{"compound": "Y2N", "space_group": "P-3m1", "method": "r2SCAN+rVV10", "remark": "metallic, and in good metals electrons carry most of the heat", "B/G ratio": 2.01, "longitudinal speed of sound [km/s]": 5.26, "transverse wave speed cT [km/s]": 2.88, "vm [km/s]": 3.21, "θD [K]": 346, "minimal lattice thermal conductivity (k_min) [W/m-K]": 0.81}